amorphous Ti30Si45C25 (a-Ti30Si45C25) (prepared by the melt-quenching technique) was studied in GGA-PBEsol (remark: some light atoms bonded to each other; not fully relaxed; a learned potential made the glass), where its typical d_NN(C–C) equals 2.29 angstrom, its typical separation between each C atom and its closest Ti atom equals 2.11 angstrom, its typical separation between each C atom and its closest Si atom equals 1.89 angstrom, its typical d_NN(Ti–Ti) equals 2.92 angstrom, its typical separation between each Ti atom and its closest Si atom equals 2.56 angstrom and its typical d_NN(Si–Si) equals 2.42 angstrom.